DFT results

With DFT-r2SCAN, we obtain for MoPtS<sub>4</sub> (C2/m) a mean density of states in a window of roughly ±0.2 eV centred on E<sub>F</sub> of 0.500 states/eV per atom. With DFT-r2SCAN, we obtain for IrPt<sub>2</sub>NiSi<sub>4</sub> (Pm) a mean density of states in a window of roughly ±0.2 eV centred on E<sub>F</sub> of 0.234 states/eV per atom. With rev-vdW-DF2, we obtain for NbPt<sub>2</sub>Se<sub>6</sub> (P-3m1) (+5.4% shear strain between [1-100] and [0001]) a mean density of states in a window of roughly ±0.2 eV centred on E<sub>F</sub> of 0.376 states/eV per atom, an E<sub>strain</sub> of 3.834 meV atom⁻¹ and a τ<sub>shear</sub> of 0.954 GPa. With DFT-r2SCAN, we obtain for ScZn<sub>2</sub>Te<sub>3</sub>H (P-6m2) a mean density of states in a window of roughly ±0.2 eV centred on E<sub>F</sub> of 0.096 states/eV per atom. Calculations on Ta<sub>2</sub>NbSi<sub>6</sub> (C222) with DFT-PBE yield a mean density of states in a window of roughly ±0.2 eV centred on E<sub>F</sub> of 0.341 states/eV per atom. With DFT-r2SCAN, we obtain for PtCuAl<sub>5</sub> (Cm) (on the lattice of NiCuAl5) a mean density of states in a window of roughly ±0.2 eV centred on E<sub>F</sub> of 0.292 states/eV per atom. With DFT-r2SCAN, we obtain for TiW (P2<sub>1</sub>/m) (+1.5% biaxial strain in the (001) plane, other dimensions held) a mean density of states in a window of roughly ±0.2 eV centred on E<sub>F</sub> of 1.104 states/eV per atom, an avg. Fermi velocity v<sub>F</sub> of 3.401 10⁵ m/s, an E<sub>strain</sub> of 9.661 meV atom⁻¹ and an average of the two in-plane principal stresses (tension taken as positive) of 6.258 GPa. With AM05, we obtain for HfNbCrN<sub>3</sub> (P3m1) (+2% uniaxial strain along [0001], other dimensions held) a mean density of states in a window of roughly ±0.2 eV centred on E<sub>F</sub> of 0.359 states/eV per atom, a DOS spin polarization near E<sub>F</sub> of -5.84 % and a maximum spin magnetic moment on a single atom of 2.286 μ_B. Calculations on MnPtNi<sub>2</sub> (R-3m) with DFT-PBE (remark: not the ground state) yield a mean density of states in a window of roughly ±0.2 eV centred on E<sub>F</sub> of 1.410 states/eV per atom, an avg. Fermi velocity v<sub>F</sub> of 2.482 10⁵ m/s, a DOS spin polarization near E<sub>F</sub> of -4.76 % and a maximum spin magnetic moment on a single atom of 2.835 μ_B. With DFT (LDA), we obtain for SnCd<sub>3</sub>Se<sub>2</sub>Te<sub>2</sub> (P4mm) a mean density of states in a window of roughly ±0.2 eV centred on E<sub>F</sub> of 0.284 states/eV per atom. With DFT-PBE, we obtain for a sheet of WTaS4 a mean density of states in a window of roughly ±0.2 eV centred on E<sub>F</sub> of 0.408 states/eV per atom. With DFT-PBEsol, we obtain for TaNiGe2Si2 (F222) a mean density of states in a window of roughly ±0.2 eV centred on E<sub>F</sub> of 0.618 states/eV per atom. Calculations on TaRuIrCo (Pmmm) (+3.6% uniaxial strain along [010]) with vdW-DF-cx yield a mean density of states in a window of roughly ±0.2 eV centred on E<sub>F</sub> of 0.903 states/eV per atom and an avg. Fermi velocity v<sub>F</sub> of 3.731 10⁵ m/s. Calculations on Ti2MoN3 (P-3m1) with DFT (LDA) yield a mean density of states in a window of roughly ±0.2 eV centred on E<sub>F</sub> of 0.516 states/eV per atom. Calculations on NbMoS2Se2 (P3m1) with r2SCAN+rVV10 yield a mean density of states in a window of roughly ±0.2 eV centred on E<sub>F</sub> of 0.451 states/eV per atom. Calculations on NbSiC<sub>2</sub> (P6<sub>3</sub>mc) (at 10 GPa) with DFT-r2SCAN yield a mean density of states in a window of roughly ±0.2 eV centred on E<sub>F</sub> of 0.373 states/eV per atom. Calculations on Cu<sub>2</sub>AuSn (Fm-3m) with DFT-PBE yield a mean density of states in a window of roughly ±0.2 eV centred on E<sub>F</sub> of 0.274 states/eV per atom and an avg. Fermi velocity v<sub>F</sub> of 10.62 10⁵ m/s. Calculations on Hf<sub>2</sub>TaNbN<sub>4</sub> (Pmm2) with rVV10 yield a mean density of states in a window of roughly ±0.2 eV centred on E<sub>F</sub> of 0.309 states/eV per atom. Calculations on PbSi<sub>3</sub> (P2/m) with revTPSS yield a mean density of states in a window of roughly ±0.2 eV centred on E<sub>F</sub> of 0.103 states/eV per atom. With PW91, we obtain for Mo<sub>2</sub>Ru<sub>3</sub> (R-3m) (+1% biaxial strain in the (10-10) plane) a mean density of states in a window of roughly ±0.2 eV centred on E<sub>F</sub> of 1.246 states/eV per atom. With DFT-PBEsol, we obtain for CoRh (P4/mmm) (at 12 GPa) a mean density of states in a window of roughly ±0.2 eV centred on E<sub>F</sub> of 1.206 states/eV per atom, a DOS spin polarization near E<sub>F</sub> of -26.02 % and a maximum spin magnetic moment on a single atom of 1.734 μ_B. With DFT-r2SCAN, we obtain for RhPt (R-3m) a mean density of states in a window of roughly ±0.2 eV centred on E<sub>F</sub> of 1.643 states/eV per atom and an avg. Fermi velocity v<sub>F</sub> of 4.398 10⁵ m/s. With SCAN, we obtain for VGe<sub>3</sub> (Pm-3n) a mean density of states in a window of roughly ±0.2 eV centred on E<sub>F</sub> of 0.512 states/eV per atom, a DOS spin polarization near E<sub>F</sub> of -5.48 % and a maximum spin magnetic moment on a single atom of 1.841 μ_B. With DFT-PBE, we obtain for NbMoN<sub>2</sub> (Pmm2) a mean density of states in a window of roughly ±0.2 eV centred on E<sub>F</sub> of 0.404 states/eV per atom and an avg. Fermi velocity v<sub>F</sub> of 4.483 10⁵ m/s. With DFT-r2SCAN, we obtain for PtNiSi (F-43m) (at 15 GPa) a mean density of states in a window of roughly ±0.2 eV centred on E<sub>F</sub> of 0.532 states/eV per atom and an avg. Fermi velocity v<sub>F</sub> of 7.521 10⁵ m/s. Calculations on HfCoNiSi<sub>2</sub> (I-4m2) with DFT-PBEsol yield a mean density of states in a window of roughly ±0.2 eV centred on E<sub>F</sub> of 0.705 states/eV per atom, a DOS spin polarization near E<sub>F</sub> of 5.27 % and a maximum spin magnetic moment on a single atom of 0.253 μ_B. With GFN1-xTB (tight binding), we obtain for GeSi3C3Sn (P3m1) (-1.2% biaxial strain in the (11-20) plane) a mean density of states in a window of roughly ±0.2 eV centred on E<sub>F</sub> of 0.129 states/eV per atom, an E<sub>strain</sub> of 3.687 meV atom⁻¹ and an average of the two in-plane principal stresses (tension taken as positive) of -3.645 GPa. With DFT-PBE, we obtain for GdHgAl (P6<sub>3</sub>/mmc) (on the lattice of GdHgPb) (remark: doubtful) a mean density of states in a window of roughly ±0.2 eV centred on E<sub>F</sub> of 1.228 states/eV per atom and a DOS spin polarization near E<sub>F</sub> of -30.62 %. Calculations on BiVS<sub>4</sub> (P-6m2) (+1.6% uniaxial strain along [11-20]) with PBE+D3(BJ) yield a mean density of states in a window of roughly ±0.2 eV centred on E<sub>F</sub> of 0.715 states/eV per atom, a DOS spin polarization near E<sub>F</sub> of -18.37 %, a maximum spin magnetic moment on a single atom of 0.854 μ_B, an E<sub>strain</sub> of 1.466 meV atom⁻¹ and a tension-positive uniaxial stress of 1.232 GPa. With DFT-PBEsol, we obtain for Co<sub>2</sub>Ni<sub>2</sub>SiGe (P3m1) a mean density of states in a window of roughly ±0.2 eV centred on E<sub>F</sub> of 0.759 states/eV per atom, a DOS spin polarization near E<sub>F</sub> of -7.24 % and a maximum spin magnetic moment on a single atom of 0.107 μ_B. Calculations on SrCa (P4/mmm) with DFT-r2SCAN yield a mean density of states in a window of roughly ±0.2 eV centred on E<sub>F</sub> of 1.255 states/eV per atom and an avg. Fermi velocity v<sub>F</sub> of 3.646 10⁵ m/s. With DFT-PBE, we obtain for Fe<sub>7</sub>Co (Cmmm) a mean density of states in a window of roughly ±0.2 eV centred on E<sub>F</sub> of 0.872 states/eV per atom, a DOS spin polarization near E<sub>F</sub> of 32.66 % and a maximum spin magnetic moment on a single atom of 2.397 μ_B.